First-principles data

At the DFT (r2SCAN) level, Cl on O's site in amorphous InGaZnO4 (at an O site originally bonded to Ga at 1.92 Å, Zn at 1.94 Å, Zn at 1.99 Å, Zn at 2.06 Å) (remark: a learned potential made the glass; not checked against measurements; one site in one model) shows a Fermi level, counted upwards from the conduction band minimum, at which the ion takes two electrons and parts into a neutral O vacancy and a distant ion (charge +1) of 1.18 eV.